HfTi$_{2}$O$_{6}$ in C2
functional: PBEsol
volume: 20.8 Å³ per atom